Simulation summary

HISS predicts that a P vacancy with added O near the interface of Al2O3 on In-terminated InP(001) (2.0 Å into the InP from interface 1, the upper cation-terminated (001) face of InP against Al2O3) (remark: one site in one model; includes a wider rearrangement of the stack; not checked against measurements) has a passivation energy referenced to molecular O2 (negative = exothermic, E_F at mid-gap of InP) of -2.80 eV and a passivation reaction energy (negative if exothermic) from H2O, releasing H2 (Fermi level at mid-gap of InP) of -0.04 eV.
HISS gives a Ga dangling bond (backed by three N) after O addition, near the Al2O3/Al0.25Ga0.75N(0001) interface (Ga-face Al0.25Ga0.75N(0001)/Al2O3, interface no. 1, 0.8 Å on the Al0.25Ga0.75N side) (remark: one site in one model; the site was built around H, so may be tight; a lower structure may be missing; the passivant also bonds to other atoms; not checked against measurements) a passivation energy referenced to molecular O2 (negative = exothermic, E_F at mid-gap of Al0.25Ga0.75N) of -1.20 eV and a passivation reaction energy (negative if exothermic) from H2O, releasing H2 (Fermi level at mid-gap of Al0.25Ga0.75N) of 1.56 eV.